Calculated properties

Zr8Co2CuNi [P422] by PET-OMat-S (machine-learned potential) -> frequency of the lowest Γ-point optical mode (negative values denote imaginary frequencies) 78.73 cm-1
Ga7As5Sb2 [I-4m2] by PET-OMat-S (machine-learned potential) -> frequency of the lowest Γ-point optical mode (negative values denote imaginary frequencies) 41.16 cm-1, directionally averaged lattice thermal conductivity κL at 300 K 14.74 W m-1 K-1, phonon thermal conductivity perpendicular to the c-axis at 300 K 17.12 W m-1 K-1, isotropic average of the lattice thermal conductivity tensor at 300 K in the absence of isotopic disorder 14.96 W m-1 K-1
Cd3PBrI2 [Pm], +1.5% uniaxial strain along [010], other dimensions held by r²SCAN -> frequency of the lowest Γ-point optical mode (negative values denote imaginary frequencies) 24.05 cm-1, orientationally averaged electronic relative permittivity εr,∞ 4.811, mean long-wavelength refractive index 2.193
Na4HgSb2 [R-3m] by PET-OMAD-S+D3(BJ) (machine-learned potential) -> frequency of the lowest Γ-point optical mode (negative values denote imaginary frequencies) 19.40 cm-1, directionally averaged lattice thermal conductivity κL at 300 K 0.721 W m-1 K-1, phonon thermal conductivity perpendicular to the c-axis at 300 K 0.830 W m-1 K-1, lattice thermal conductivity κL along c at 300 K 0.504 W m-1 K-1, isotropic average of the lattice thermal conductivity tensor at 300 K in the absence of isotopic disorder 0.722 W m-1 K-1
trirutile MgBi2O6, +0.5% biaxial strain in the (001) plane by r²SCAN -> frequency of the lowest Γ-point optical mode (negative values denote imaginary frequencies) 68.17 cm-1
CaYTeSe [R3m] by PET-OMat-S (machine-learned potential) -> frequency of the lowest Γ-point optical mode (negative values denote imaginary frequencies) 116.3 cm-1
ordered InSe0.75S0.25 [R3m] by HSE06+D3(BJ) -> frequency of the lowest Γ-point optical mode (negative values denote imaginary frequencies) 22.92 cm-1
Al3N2As [P3m1] by r²SCAN -> frequency of the lowest Γ-point optical mode (negative values denote imaginary frequencies) 99.33 cm-1
Ca4N2HCl [R-3m] by PBEsol -> frequency of the lowest Γ-point optical mode (negative values denote imaginary frequencies) 67.87 cm-1, orientationally averaged electronic relative permittivity εr,∞ 5.064, mean long-wavelength refractive index 2.250, Δn (ne − no) -0.061
L12 Ni3Sn [Pm-3m], +3% biaxial strain in the (001) plane, other dimensions held by HSE12 -> frequency of the lowest Γ-point optical mode (negative values denote imaginary frequencies) 120.7 cm-1
Cd2Zn2Se3Te [R3m] by Stillinger-Weber (force field) -> frequency of the lowest Γ-point optical mode (negative values denote imaginary frequencies) 49.04 cm-1
In2AlGaB2Sb6 [P1] by PBEsol -> frequency of the lowest Γ-point optical mode (negative values denote imaginary frequencies) 40.51 cm-1
1T-PtTe2, -0.8% biaxial strain in the (0001) plane by r²SCAN -> frequency of the lowest Γ-point optical mode (negative values denote imaginary frequencies) 114.9 cm-1
Zn3Se2Te [Imm2] by Stillinger-Weber (force field) -> frequency of the lowest Γ-point optical mode (negative values denote imaginary frequencies) 89.89 cm-1
BaPdZn3 [I4mm] by PET-OMAD-S (machine-learned potential) -> frequency of the lowest Γ-point optical mode (negative values denote imaginary frequencies) 62.64 cm-1
CuAu-ordered Ga2PAs [P-4m2] by PBEsol -> frequency of the lowest Γ-point optical mode (negative values denote imaginary frequencies) 83.89 cm-1, directionally averaged lattice thermal conductivity κL at 300 K 38.01 W m-1 K-1, phonon thermal conductivity perpendicular to the c-axis at 300 K 39.77 W m-1 K-1, lattice thermal conductivity κL along c at 300 K 34.48 W m-1 K-1, isotropic average of the lattice thermal conductivity tensor at 300 K in the absence of isotopic disorder 38.88 W m-1 K-1 [experiment: GaP0.5As0.5 (alloy, F-43m): thermal conductivity 0.14 W/(cm K) (polycrystal, 273 K, Te-, Se- or Si-doped, n = 2-4e18 cm-3)]
MgNi2AuN [P4/mmm] by PBEsol -> frequency of the lowest Γ-point optical mode (negative values denote imaginary frequencies) 106.7 cm-1, phonon-limited basal-plane resistivity at 300 K 33.82 uOhm cm, ρc (phonon-limited, 300 K) 27.79 uOhm cm, dimensionless electron–phonon coupling λel-ph 0.417, average distance an electron travels between collisions at 300 K 4.339 nm
Y3HfCu2 [P4/mmm] by PBEsol -> frequency of the lowest Γ-point optical mode (negative values denote imaginary frequencies) 67.03 cm-1
ZrTiSi [P4/nmm] by PBEsol -> frequency of the lowest Γ-point optical mode (negative values denote imaginary frequencies) 144.2 cm-1, phonon-limited basal-plane resistivity at 300 K 29.32 uOhm cm, ρc (phonon-limited, 300 K) 64.81 uOhm cm, dimensionless electron–phonon coupling λel-ph 0.419, average distance an electron travels between collisions at 300 K 3.591 nm
Ga3SbN3As [P3m1], on the lattice of Ga3AlN3As by PBEsol -> frequency of the lowest Γ-point optical mode (negative values denote imaginary frequencies) -74.05 cm-1
Li2InGaO4 [I-4] by PBEsol -> frequency of the lowest Γ-point optical mode (negative values denote imaginary frequencies) 152.3 cm-1
InAlS2 [C2/c] by r²SCAN -> frequency of the lowest Γ-point optical mode (negative values denote imaginary frequencies) 32.96 cm-1
Ti5Ru [Cmmm], +1% uniaxial strain along [100] by CHGNet 0.3.0 (machine-learned potential) (remark: doubtful: it relaxed to a cell whose proportions differ from the given one's by over 8%) -> frequency of the lowest Γ-point optical mode (negative values denote imaginary frequencies) -62.18 cm-1
TiCo3Al2 [P4/mmm] by PET-OMat-S (machine-learned potential) -> frequency of the lowest Γ-point optical mode (negative values denote imaginary frequencies) 145.2 cm-1
AlAsO4 [Cmmm] by PET-OMat-S+D3(BJ) (machine-learned potential) -> frequency of the lowest Γ-point optical mode (negative values denote imaginary frequencies) 138.0 cm-1, directionally averaged lattice thermal conductivity κL at 300 K 46.41 W m-1 K-1, isotropic average of the lattice thermal conductivity tensor at 300 K in the absence of isotopic disorder 46.50 W m-1 K-1
KO3 [P2_1] by LDA (remark: doubtful: differences from other cells or methods may come from unequal k-meshes, smearings or other settings) -> frequency of the lowest Γ-point optical mode (negative values denote imaginary frequencies) 34.47 cm-1
Ba2SrAs2 [P-3m1], +1.5% biaxial strain in the (0001) plane by PET-OMAD-S (machine-learned potential) -> frequency of the lowest Γ-point optical mode (negative values denote imaginary frequencies) 66.11 cm-1
ZrC [P6/mmm] by SevenNet-0 (machine-learned potential) -> frequency of the lowest Γ-point optical mode (negative values denote imaginary frequencies) -236.0 cm-1
Ca2Co4B4ON [Cmmm], -2.4% uniaxial strain along [100] by r²SCAN -> frequency of the lowest Γ-point optical mode (negative values denote imaginary frequencies) 178.8 cm-1
ordered Sn0.5Ge2.5C [R3m], +0.75% biaxial strain in the (0001) plane by PBEsol -> frequency of the lowest Γ-point optical mode (negative values denote imaginary frequencies) 48.36 cm-1
WMoIrCo [Pmmm], +2.4% biaxial strain in the (001) plane, other dimensions held by r²SCAN -> frequency of the lowest Γ-point optical mode (negative values denote imaginary frequencies) 107.0 cm-1
Ga3AlAsSb3 [P3m1] by HSE12s -> frequency of the lowest Γ-point optical mode (negative values denote imaginary frequencies) 41.76 cm-1